## CdI2-type MgI2 (space group P-3m1)
r2SCAN+D3(BJ) results
electron effective mass m*: 0.49 m_e

## monoclinic ordered GaP₀.₇₅As₀.₁₂₅Sb₀.₁₂₅ (space group Cm)
AM05 results
electron effective mass m*: 0.10 m_e

## monoclinic In₄Ga₂Se₃S₃ (space group Cm)
PBE+D3 results
electron effective mass m*: 0.24 m_e

## tetragonal ordered Sc₀.₆In₀.₂Al₀.₂N (space group I4mm)
DFT (LDA) results
remark: doubtful: the gap is so narrow that the bands may be inverted
electron effective mass m*: 0.23 m_e